1. In<sub>5</sub>GaP<sub>3</sub>As<sub>3</sub> (P31m, No. 157): PBE (remark: doubtful) Debye temperature from elastic wave velocities 256.4 K